Computed values

ClLa5N4 [C2/m], element: N, hole: whole by HSE06, with a whole hole => first inflection of the N K edge in HSE06 395.6 eV, first peak of the N K edge in HSE06 400.3 eV, cross-section at the first peak of the N K edge in HSE06 1.843 Mb, tallest peak of the N K edge in HSE06 400.3 eV